DFT results

compound, system, method, remark, size of the quadrupole coupling C_Q of ¹⁷O (mean over 48 sites) [MHz], size of the quadrupole coupling C_Q of ¹⁷O (lowest of 48 sites) [MHz], size of the quadrupole coupling C_Q of ¹⁷O (highest of 48 sites) [MHz], scatter (1σ) of the size of the quadrupole coupling C_Q of ¹⁷O (over 48 sites) [MHz], size of the quadrupole coupling C_Q of ¹⁷O (mean over the 3 sites where it's bonded to 1 Ga and 2 Zn) [MHz], size of the quadrupole coupling C_Q of ¹⁷O (mean over the 3 sites where it's bonded to 2 In and 1 Ga) [MHz]
amorphous InGaZnO4, O atom (of those within 4 Å) whose 1s level changes most at an O vacancy holding one H (charge +1), DFT-r2SCAN, such values missed their lab check; a learned potential made the glass; some sites aren't minima in HSE06; some sites include a lasting rearrangement of the glass, 3.58, 1.07, 6.89, 1.52, 4.24, 5.53